Q: What does r2SCAN+rVV10 give for double perovskite La2ZnPtO6?
A: The rigidity modulus is 56 GPa and the modulus of elasticity is 150 GPa.